[optB88-vdW//rev-vdW-DF2] BCl₃/Mo(321) (remark: the same calculation in rev-vdW-DF2 missed its lab check; some starts fell apart, so it may be short-lived): adsorbate binding energy (negative = attractive) = -2.32 eV, formation energy relative to HCl(g), BH₃(g) and H₂(g) = -4.75 eV